We ran DFT (PBEsol) on the barium magnesium silicide Ba2Mg3Si (R-3m, No. 166) and found that its density is 3.680 g/cm³, its mean distance to the nearest neighbour is 3.231 Å, its lattice constant a is 6.078 Å, its lattice constant c is 15.89 Å and its mean distance from the Si site to its 6 nearest neighbours is 3.177 Å.
We ran HSE06 hybrid DFT on Li5AgIn2Al4Se12 (I-4, No. 82) and found that its density is 4.029 g/cm³, its mean distance to the nearest neighbour is 2.459 Å, its lattice constant a is 5.937 Å, its lattice constant c is 33.39 Å, its mean distance from Ag to its 4 nearest neighbours is 2.652 Å and its mean distance from Li to its 4 nearest neighbours is 2.566 Å.
When ZrAuAl intermetallic (Amm2, No. 38) is calculated with r2SCAN meta-GGA, the density is 9.450 g/cm³ and the mean distance from Zr to its 14 nearest neighbours is 3.065 Å.
When FeCu2Zn4 intermetallic (I4/mmm, No. 139) is calculated with r2SCAN meta-GGA, the density is 7.590 g/cm³, the mean distance to the nearest neighbour is 2.478 Å, the lattice constant a is 4.064 Å, the lattice constant c is 11.78 Å and the mean distance from the Zn site to its 11 nearest neighbours is 2.677 Å.
We ran r2SCAN meta-GGA on La6Sb3Se2S (C2/m, No. 12) and found that its density is 6.079 g/cm³, its mean distance to the nearest neighbour is 3.132 Å, its lattice constant a is 14.13 Å, its lattice constant b is 6.329 Å, its lattice constant c is 8.937 Å and its β of the conventional cell is 108.3 °.
When TaTiSi (I4/mmm) is calculated with r2SCAN meta-GGA, the density is 9.147 g/cm³, the mean distance to the nearest neighbour is 2.608 Å, the lattice constant a is 3.611 Å, the lattice constant c is 14.30 Å and the mean distance from the Ta site to its 5 nearest neighbours is 2.644 Å.
When spinel MgV2O4 (Fd-3m) (-1.6% uniaxial strain along [001]) is calculated with r2SCAN meta-GGA (remark: not the ground state), the density is 4.276 g/cm³, the mean distance to the nearest neighbour is 1.974 Å, the shortest distance from O to its first shell of neighbours is 1.959 Å, the longest distance from O to its first shell of neighbours is 2.023 Å and the mean transverse strain is 0.816 %. In the lab, unstrained MgV2O4 (magnesiocoulsonite, spinel, Fd-3m) shows a density of 4.31 g/cm³ (natural mineral).
When the calcium lanthanum niobium oxide Ca2LaNbO6 (C2/m, No. 12) is calculated with r2SCAN meta-GGA, the density is 4.742 g/cm³, the mean distance to the nearest neighbour is 2.104 Å, the lattice constant a is 9.948 Å, the lattice constant b is 5.891 Å, the lattice constant c is 5.798 Å and the β of the conventional cell is 122.8 °.
We ran rVV10 on SbAsO2F2 (P1, No. 1) and found that its density is 4.399 g/cm³, its mean distance to the nearest neighbour is 1.897 Å, its mean distance from As to its 3 nearest neighbours is 1.837 Å and its mean distance from Sb to its 3 nearest neighbours is 2.041 Å.
When Rb2LuGaCl6 (R-3) is calculated with DFT (PBEsol), the density is 3.439 g/cm³, the mean distance to the nearest neighbour is 2.741 Å, the lattice constant a is 7.691 Å, the lattice constant c is 17.77 Å and the mean distance from Cl to its 2 nearest neighbours is 2.734 Å.
We ran r2SCAN meta-GGA on TaNi6Ga (P-6m2) and found that its density is 10.85 g/cm³, its mean distance to the nearest neighbour is 2.495 Å, its lattice constant a is 5.081 Å, its lattice constant c is 4.128 Å and its mean distance from the Ga site to its 12 nearest neighbours is 2.542 Å.
When Au3In4 intermetallic (R-3m, No. 166) is calculated with r2SCAN meta-GGA, the density is 10.93 g/cm³, the mean distance to the nearest neighbour is 2.814 Å, the lattice constant a is 4.516 Å, the lattice constant c is 27.11 Å and the mean distance from the Au site to its first shell of neighbours is 3.227 Å.
We ran r2SCAN meta-GGA on cubic Laves phase TiCo2 (+2% (110) biaxial strain) and found that its density is 7.542 g/cm³, its mean distance to the nearest neighbour is 2.452 Å, its shortest distance from Ti to its first shell of neighbours is 2.711 Å, its longest distance from Ti to its first shell of neighbours is 2.894 Å and its strain normal to the (110) plane is -1.433 %.
We ran r2SCAN meta-GGA on the barium tin sulfide BaSn2S3 (P-3m1, No. 164) and found that its density is 4.737 g/cm³, its mean distance to the nearest neighbour is 2.992 Å, its lattice constant a is 4.275 Å, its lattice constant c is 10.43 Å and its mean distance from the Ba site to its 6 nearest neighbours is 3.130 Å. In experiments on BaSn2S3 (monoclinic), the density is 4.88 g/cm³ (calculated from X-ray cell).
When TiRhAg2Al8 intermetallic (P422, No. 89) is calculated with r2SCAN meta-GGA, the density is 4.728 g/cm³, the mean distance to the nearest neighbour is 2.601 Å, the lattice constant a is 6.273 Å, the lattice constant c is 5.197 Å and the mean distance from the Ag site to its 10 nearest neighbours is 2.726 Å.
When Si3O4 (Pbam, No. 55) is calculated with r2SCAN meta-GGA, the density is 3.522 g/cm³, the mean distance to the nearest neighbour is 1.765 Å, the lattice constant a is 6.837 Å, the lattice constant b is 7.869 Å, the lattice constant c is 2.599 Å and the mean distance from the Si site to its 6 nearest neighbours is 2.041 Å.
We ran r2SCAN meta-GGA on MgCd2Sc6Zn3 intermetallic (Cmmm, No. 65) and found that its density is 4.876 g/cm³, its mean distance to the nearest neighbour is 2.919 Å, its lattice constant a is 4.798 Å, its lattice constant b is 14.40 Å, its lattice constant c is 7.047 Å and its mean distance from Mg to its 14 nearest neighbours is 3.217 Å.
When the barium platinum phosphide BaPt2P4 (Immm, No. 71) is calculated with r2SCAN meta-GGA, the density is 7.780 g/cm³, the mean distance to the nearest neighbour is 2.445 Å, the lattice constant a is 6.372 Å, the lattice constant b is 6.422 Å, the lattice constant c is 6.795 Å and the mean distance from the Pt site to its 4 nearest neighbours is 2.359 Å.
When the zirconium oxide Zr3O4 (I4/mmm, No. 139) is calculated with r2SCAN meta-GGA, the density is 6.471 g/cm³, the mean distance to the nearest neighbour is 2.207 Å, the lattice constant a is 4.441 Å, the lattice constant c is 8.788 Å and the mean distance from the Zr site to its 6 nearest neighbours is 2.222 Å.
When TiV4W intermetallic (F-43m, No. 216) (-2% (001) biaxial strain) is calculated with r2SCAN meta-GGA, the density is 8.576 g/cm³, the mean distance to the nearest neighbour is 2.565 Å, the shortest distance from Ti to its first shell of neighbours is 2.859 Å, the longest distance from Ti to its first shell of neighbours is 3.015 Å and the strain normal to the (001) plane is 2.431 %.
When LaNi2Ga5 (Immm) is calculated with r2SCAN meta-GGA, the density is 7.469 g/cm³, the mean distance to the nearest neighbour is 2.446 Å, the lattice constant a is 4.022 Å, the lattice constant b is 6.895 Å, the lattice constant c is 9.698 Å and the mean distance from Ni to its 7 nearest neighbours is 2.440 Å.
We ran r2SCAN meta-GGA on WPd4 intermetallic (I4/mmm, No. 139) and found that its density is 13.48 g/cm³, its mean distance to the nearest neighbour is 2.739 Å, its lattice constant a is 2.757 Å, its lattice constant c is 19.76 Å and its mean distance from the Pd site to its 12 nearest neighbours is 2.778 Å.
We ran r2SCAN meta-GGA on LaZnGa (Ima2) and found that its density is 6.730 g/cm³, its mean distance to the nearest neighbour is 2.794 Å, its lattice constant a is 4.635 Å, its lattice constant b is 7.593 Å, its lattice constant c is 7.684 Å and its mean distance from the Ga site to its 4 nearest neighbours is 2.746 Å.
When ordered Sn0.875Ge0.125 (I-42m, No. 121) is calculated with DFT (PBEsol), the density is 7.244 g/cm³, the mean distance to the nearest neighbour is 2.902 Å, the lattice constant a is 8.106 Å, the mean distance from Sn to its 6 nearest neighbours is 3.050 Å and the mean distance from Ge to its 6 nearest neighbours is 2.938 Å.